Task: estimate the r2SCAN result for TiAgCuRu (P4mm) (on the lattice of TiAgCuAl).
Answer: electronic DOS in a window of about ±0.2 eV centered on the Fermi energy 0.689 states/eV per atom and ⟨vF⟩ 3.590 10⁵ m/s

Q: What does WC give for tetragonal Cd2SSe (P-4m2) (under uniaxial strain of +2% in the [001] direction, other dimensions fixed)?
A: The me* is 0.07 m_0.

Task: estimate the r2SCAN+SOC result for TiWRuIr (P4mm) (on the lattice of TiWRuCu).
Answer: electronic DOS in a window of about ±0.2 eV centered on the Fermi energy 1.003 states/eV per atom and ⟨vF⟩ 2.681 10⁵ m/s

Q: What does PBEsol give for ZrB2 (P6/mmm) (on the lattice of TaB2)?
A: The average nearest-neighbour interatomic distance is 1.996 angstrom and the ⟨d⟩ from the Zr site to its 12 NNs is 2.423 angstrom.

Q: What does r2SCAN give for BaZn (Pm-3m) (on the lattice of BaCd)?
A: The electron-phonon resistivity at 300 K is 37 μΩ·cm.

Task: estimate the WC result for cubic Au3Mo (Fm-3m) (remark: not the ground state; doubtful: it includes the strain energy of another functional's geometry).
Answer: ΔH_mix from the Im-3m end members Mo and Au 341.3 meV atom⁻¹

Q: What does PET-OMAD-S (machine-learned potential) give for A15 PtV3 (Pm-3n)?
A: The isotropic aggregate VP is 5.734 km s⁻¹, the polycrystalline transverse sound velocity is 3.042 km s⁻¹ and the θD from elastic constants is 426.0 K.

Task: estimate the PBEsol result for hexagonal TaVC2 (P-6m2).
Answer: ΔEf -0.4 eV per atom

Q: What does PBEsol give for Cu3Au-type SnPt3 (at 9 GPa)?
A: The electronic DOS in a window of about ±0.2 eV centered on the Fermi energy is 0.297 states/eV per atom, the ⟨vF⟩ is 3.218 10⁵ m/s, the polycrystalline shear modulus in the Voigt-Reuss-Hill approximation is 82.08 GPa, the Young's modulus (Voigt–Reuss–Hill average) is 224.2 GPa, the elastic stiffness c11 is 364.3 GPa and the elastic stiffness c12 is 235.5 GPa.

Task: estimate the r2SCAN result for cubic ZnSe (Fm-3m).
Answer: ΔEf -0.5 eV per atom
Experiment gives ZnSe (cubic, F-43m) a formation enthalpy of -168 kJ/mol.

Q: What does HSEsol give for trigonal InAl2N3 (P-3m1) (using the Sc2InN3 cell parameters)?
A: The theoretical E_gap is 2.1 eV.

Task: estimate the PBEsol result for trigonal Al3CuCo (P3m1) (remark: without LO-TO splitting).
Answer: highest-frequency Γ mode without LO–TO splitting 384 1/cm

Task: estimate the PBEsol result for RuTaAl2 (I4/mmm).
Answer: elastic stiffness c13 157.0 GPa, elastic stiffness c33 206.7 GPa, elastic stiffness c44 80.31 GPa, unscreened plasma energy averaged over polarisation directions 5.918 eV, bare in-plane plasma frequency ωp,ab 5.812 eV and c-axis Drude plasma frequency 6.125 eV

Task: estimate the PET-MAD-S 1.6 (machine-learned potential) result for L12 Ir3Zr (Pm-3m).
Answer: min. optical phonon freq. at Γ (imag. as negative) 129.8 1/cm

Q: What does MACE-MPA-0 (machine-learned potential) give for trigonal Hg3Sb2 (P-3m1)?
A: The cell volume per atom is 28 Å³/atom.

Task: estimate the GFN1-xTB (tight binding) result for rutile RuO2 (-0.5% [001] uniaxial strain).
Answer: strain energy 0.267 meV atom⁻¹ and uniaxial stress (tension positive) -1.324 GPa